| compound | space group | case | functional | remark | surface energy [J/m²] |
|---|---|---|---|---|---|
| magnesium aluminum telluride (MgAl2Te4) | I-4, #82 | (102) slab | r2SCAN+rVV10 | - | 0.57 |
| calcium titanium technetium oxide (Ca8Ti7TcO24) | P-1, #2 | (110) slab | r²SCAN | - | 1.29 |
| hafnium aluminum silicide (HfAlSi) | Cmcm, #63 | (021) slab | r²SCAN | - | 1.63 |
| LuHfTaNbC4 | P2/m, #10 | (111) slab | r²SCAN | - | 1.56 |
| barium nickel phosphide (BaNi2P4) | Cccm, #66 | (100) slab, spin-restricted | GGA-PBEsol | - | 0.81 |
| zinc orthoborate | Pnnm, #58 | (011) slab | r²SCAN | - | 0.58 |
| Ba4As2Te | I-42d | (321) surface | r²SCAN | - | 0.52 |
| dysprosium indium oxide (DyIn3O6) | Pcca, #54 | (110) slab | r²SCAN | - | 1.30 |
| zirconium niobium germanide (Zr2NbGe2) | Immm, #71 | (110) slab | r²SCAN | - | 1.33 |
| thorium cobalt aluminum hydride (ThCoAlH2) | P63/mmc, #194 | (10-13) slab | r²SCAN | - | 1.41 |
| ScP2O2N3 | P21/c, #14 | (10-2) slab | r²SCAN | - | 1.45 |
| cadmium zinc beryllium telluride (CdZn2BeTe4) | P-42m, #111 | (001) slab | r2SCAN+rVV10 | - | 0.52 |
| Ag4(SO4)Te | P213, #198 | (100) slab, same facet, different termination | r²SCAN | - | 0.46 |
| TaZnGa2 intermetallic | Cmmm, #65 | (001) slab | GGA-PBEsol | - | 1.59 |
| Y3Pd3Ga8 | Immm | (011) surface | r²SCAN | - | 1.34 |
| aluminum tungsten oxide (AlWO4) | C2/m, #12 | (100) slab | r²SCAN | - | 1.72 |
| HfNi2Zn3 intermetallic | P6/mmm, #191 | (10-10) slab, spin-restricted | r²SCAN | - | 1.69 |
| barium iridium germanide (BaIr2Ge2) | I4/mmm, #139 | (001) slab | r2SCAN+rVV10 | - | 0.96 |
| Cs5In(CN2)3 | P1, #1 | (11-1) slab | r²SCAN | may be polar | 0.24 |
| Zn22Be3S24 | P1 | (01-1) surface | r²SCAN | - | 0.49 |
| CeZr2N4 | Pnma | (302) surface | r²SCAN | - | 1.57 |
| CdS2 | Pbca | (011) surface | r2SCAN+rVV10 | - | 0.59 |
| lithium yttrium tungsten oxide (LiY9W4O24) | P-1, #2 | (10-1) slab | r²SCAN | - | 1.46 |
| hafnium niobium oxide (HfNb2O6) | P42/mnm, #136 | (001) slab | r²SCAN | - | 1.12 |
| Rh2Bi intermetallic | P63/mmc, #194 | (10-10) slab | r2SCAN+rVV10 | perhaps lowered by a distortion | 1.28 |
| V3WNi2N | Fd-3m | (331) surface, no spin | r²SCAN | - | 3.00 |
| WMoSe2S2 | P-6m2, #187 | (10-15) slab | r2SCAN+rVV10 | may be polar | 1.14 |
| V3Cu4 intermetallic | I4/mmm, #139 | (105) slab | r²SCAN | - | 2.11 |
| beryllium tungsten nitride (BeWN2) | P63mc, #186 | (10-10) slab | r²SCAN | - | 2.49 |
| lithium hafnium sulfide (LiHf2S4) | Fd-3m, #227 | (111) slab | r2SCAN+rVV10 | - | 0.92 |
| yttrium zirconium tin antimonide (Y3Zr2Sn2Sb) | P4/nmm, #129 | (001) slab | r²SCAN | - | 0.60 |
| calcium rhodium germanide (Ca3Rh4Ge13) | Pm-3n, #223 | (110) slab | r²SCAN | - | 0.89 |